Calculated properties

| compound | symmetry | experiment | functional | result |
|---|---|---|---|---|
| KAg3Te2 | C2/m, No. 12 | - | r2SCAN+rVV10 | crystal density 6.30 g/cm³; E_hull (compound itself excluded from the hull) -3 meV/atom; cohesive energy per atom 2.99 eV atom⁻¹ |
| Hf7N8 | P-1 | - | DFT-r2SCAN | crystal density 12.41 g/cm³; E_hull (compound itself excluded from the hull) -5 meV/atom; cohesive energy per atom 7.49 eV atom⁻¹; electronic density of states at the Fermi level N(EF) 0.20 per eV per atom |
| Ruddlesden–Popper Ca3Mn2O7 | Cmc21, No. 36 | - | DFT-r2SCAN | crystal density 4.30 g/cm³; E_hull (compound itself excluded from the hull) 2 meV/atom; cohesive energy per atom 5.45 eV atom⁻¹ |
| PtSc7W12O48 | P1 | - | DFT-r2SCAN | crystal density 4.66 g/cm³; E_hull (compound itself excluded from the hull) 28 meV/atom; cohesive energy per atom 6.55 eV atom⁻¹ |
| ordered Hf0.25Zr0.75N | P-3m1, No. 164 | - | DFT-r2SCAN | crystal density 8.80 g/cm³; E_hull (compound itself excluded from the hull) 0 meV/atom; cohesive energy per atom 7.28 eV atom⁻¹; electronic density of states at the Fermi level N(EF) 0.08 per eV per atom |
| full-Heusler Ru2TiGe | - | - | DFT-r2SCAN | crystal density 9.73 g/cm³; E_hull (compound itself excluded from the hull) -208 meV/atom; cohesive energy per atom 6.05 eV atom⁻¹ |
| magnesium telluride | F-43m, No. 216 | MgTe (phase not stated): cohesive energy 571 kJ/mol, or 2.96 eV per atom (heats of formation); MgTe (wurtzite, P63mc): density 3.85 g/cm³ | r2SCAN+rVV10 | crystal density 3.77 g/cm³; cohesive energy per atom 3.18 eV atom⁻¹ |
| LaMgNi2 | Pnma, No. 62 | - | DFT-r2SCAN | crystal density 5.98 g/cm³; E_hull (compound itself excluded from the hull) 35 meV/atom; cohesive energy per atom 3.94 eV atom⁻¹; electronic density of states at the Fermi level N(EF) 0.65 per eV per atom |
| (SF3)(BF4) | Pnma | - | r2SCAN+rVV10 | crystal density 2.63 g/cm³; E_hull (compound itself excluded from the hull) -33 meV/atom; cohesive energy per atom 4.12 eV atom⁻¹ |
| Ce3NpO8 | R-3m, No. 166 | - | DFT-r2SCAN | crystal density 8.13 g/cm³; E_hull (compound itself excluded from the hull) 1 meV/atom; cohesive energy per atom 6.96 eV atom⁻¹ |
| Cu9SbAs2S12 | I-42m, No. 121 | - | DFT-r2SCAN | crystal density 4.59 g/cm³; E_hull (compound itself excluded from the hull) 22 meV/atom; cohesive energy per atom 3.56 eV atom⁻¹ |
| ScHfSn | P63/mmc | - | DFT-r2SCAN | crystal density 8.75 g/cm³; E_hull (compound itself excluded from the hull) 113 meV/atom; cohesive energy per atom 5.00 eV atom⁻¹; electronic density of states at the Fermi level N(EF) 1.01 per eV per atom |